First-principles data

Compound & Space group & experimental value & Theory & Result \\
\hline
K2Au2SnS4 & P-1 & density 4.941 g/cm³ (triclinic, X-ray density) & r2SCAN+rVV10 & density ρ 5.02 g/cc; energy above the lowest-energy combination of other phases -14 meV/atom; cohesive energy 3.59 eV per atom \\
NbSeBr & P2$_{1}$/m & - & r2SCAN+rVV10 & density ρ 5.90 g/cc; energy above the lowest-energy combination of other phases 29 meV/atom; cohesive energy 4.73 eV per atom; DOS(E$_{F}$) 0.36 per eV per atom \\